First-principles data

tantalum hemicarbide (P-3m1), Cl diffusing interstitially, ground state Cl_C with the C atom pushed out, fast direction lying in (001), p(HCl) = p(H2) = 1 bar, infinite dilution, compound formation suppressed by PBEsol + harmonic transition-state theory on rescaled r2SCAN geometries and vibrations (remark: not checked against measurements; the lowest interstitial has a host atom off its site, which may take a high barrier to reach; in the undisturbed crystal it would dissolve less, bind to vacancies more strongly and perhaps move faster; one saddle of the network is mostly a move of host atoms, with an assumed prefactor; one hop wasn't confirmed by a DFT saddle, so a barrier may be higher; reaching this path from the most stable site may cost more) → common logarithm of the permeability coefficient in atoms per metre per second at 100 °C -81.6, common logarithm of the permeability coefficient in atoms per metre per second at 400 °C -37.8, common logarithm of the permeability coefficient in atoms per metre per second at 800 °C -17.5